Computed values

PBEsol+SOC run on TiAgAl (P63/mmc), on the lattice of TiPdAl finished: density of states within about 0.2 eV of the Fermi level = 0.824 states/eV per atom
LDA+SOC run on Ge1 Hf1 N1 Zr1 (P-6m2) finished: density of states within about 0.2 eV of the Fermi level = 0.393 states/eV per atom
r2SCAN+rVV10 run on TiPtGe (P63mc) finished: density of states within about 0.2 eV of the Fermi level = 0.308 states/eV per atom
DFT-PBEsol run on TaMoW2 (Fm-3m) (remark: doubtful) finished: density of states within about 0.2 eV of the Fermi level = 0.380 states/eV per atom
DFT-PBEsol run on C1 N3 Nb3 V1 (P3m1) finished: density of states within about 0.2 eV of the Fermi level = 0.416 states/eV per atom, shear modulus (Hill average) = 197.9 GPa, Young's modulus (Hill average) = 493.1 GPa, elastic constant C11 = 560.4 GPa, elastic constant C12 = 219.0 GPa, elastic constant C13 = 139.7 GPa
optPBE-vdW run on Al1 Cu1 Hf1 (P4/nmm) finished: density of states within about 0.2 eV of the Fermi level = 0.640 states/eV per atom
hybrid DFT (HSE06) run on Ir4 Ni1 Si2 (R-3m), +4.5% (0001) biaxial strain finished: density of states within about 0.2 eV of the Fermi level = 0.481 states/eV per atom, energy relative to the unstrained cell = 78.49 meV/atom, mean in-plane stress, positive in tension = 19.44 GPa
DFT-PBEsol run on Co1 N1 (F-43m), under uniaxial strain of -3% in the [110] direction finished: density of states within about 0.2 eV of the Fermi level = 0.700 states/eV per atom, mean Fermi velocity = 5.007 10⁵ m/s, energy relative to the unstrained cell = 4.443 meV/atom, uniaxial stress, positive in tension = -5.103 GPa
hybrid DFT (HSE06) run on Ca1 Ge1 Zn1 (F-43m) finished: density of states within about 0.2 eV of the Fermi level = 0.059 states/eV per atom, shear modulus (Hill average) = 26.83 GPa, Young's modulus (Hill average) = 68.65 GPa, elastic constant C11 = 97.68 GPa, elastic constant C12 = 28.89 GPa, elastic constant C44 = 22.71 GPa
DFT-PBEsol run on Cu1 O1 (P42/mmc) finished: density of states within about 0.2 eV of the Fermi level = 0.557 states/eV per atom, mean Fermi velocity = 2.982 10⁵ m/s
SOGGA11 run on Al3 Cu1 (Pm-3n) finished: density of states within about 0.2 eV of the Fermi level = 0.400 states/eV per atom
DFT (LDA) run on Co2 Fe3 (C2/m), +1.2% (001) biaxial strain finished: density of states within about 0.2 eV of the Fermi level = 0.756 states/eV per atom, spin polarisation near the Fermi level = -59.68 %, largest spin moment on one atom = 2.703 μB
DFT (LDA) run on B1 Co1 (P63/mmc), constrained to the IrB lattice finished: density of states within about 0.2 eV of the Fermi level = 0.322 states/eV per atom, mean Fermi velocity = 3.618 10⁵ m/s, largest spin moment on one atom = 0.000 μB
DFT-PBEsol run on V3Ge2Sn (Imm2) (remark: doubtful: it relaxed to a cell whose proportions differ from the given one's by over 8%) finished: density of states within about 0.2 eV of the Fermi level = 1.013 states/eV per atom, spin polarisation near the Fermi level = 7.16 %, largest spin moment on one atom = 1.001 μB
DFT (LDA) run on Ca1 N1 Tl1 (P4/nmm) finished: density of states within about 0.2 eV of the Fermi level = 0.137 states/eV per atom
DFT (LDA) run on InBSb2 (P-4m2), +0.8% uniaxial strain along [001] finished: density of states within about 0.2 eV of the Fermi level = 0.117 states/eV per atom, energy relative to the unstrained cell = 0.482 meV/atom, uniaxial stress, positive in tension = 0.629 GPa
DFT (r2SCAN) run on Sr1 Zn2 (P4/nmm) finished: density of states within about 0.2 eV of the Fermi level = 0.657 states/eV per atom, Drude plasma energy (mean over directions) = 4.553 eV, Drude plasma energy (in the basal plane) = 5.313 eV, Drude plasma energy (along c) = 2.397 eV, resistivity times mean free path, ρλ (mean over directions) = 14.06 10⁻¹⁶ Ω m², resistivity times mean free path, ρλ (in the basal plane) = 10.35 10⁻¹⁶ Ω m²
DFT-PBEsol run on O2 Pb1 (C2/m), under uniaxial strain of +3% in the [010] direction finished: density of states within about 0.2 eV of the Fermi level = 0.184 states/eV per atom, energy relative to the unstrained cell = 5.734 meV/atom, uniaxial stress, positive in tension = 4.029 GPa
r2SCAN+D3(BJ) run on Ag5 Mg1 (R32) finished: density of states within about 0.2 eV of the Fermi level = 0.268 states/eV per atom
DFT (r2SCAN) run on Bi2 P2 Sc3 Ti1 (P3m1) finished: density of states within about 0.2 eV of the Fermi level = 0.704 states/eV per atom
hybrid DFT (HSE06) run on hcp Rh, at 12 GPa finished: density of states within about 0.2 eV of the Fermi level = 1.238 states/eV per atom
DFT-PBEsol run on Au1 Ba2 P2 Pd1 (P-6m2), at 2 GPa (remark: doubtful: the average over energy may be far from the value at the Fermi level itself, and can even change the other way) finished: density of states within about 0.2 eV of the Fermi level = 0.220 states/eV per atom
hybrid DFT (HSE06) run on Al5 Ga1 (Cmmm), constrained to the Al5Si lattice finished: density of states within about 0.2 eV of the Fermi level = 0.324 states/eV per atom
DFT-PBEsol run on TiNbCo4Al2 (Pmm2) (remark: doubtful: the average over energy may be far from the value at the Fermi level itself, and can even change the other way) finished: density of states within about 0.2 eV of the Fermi level = 0.963 states/eV per atom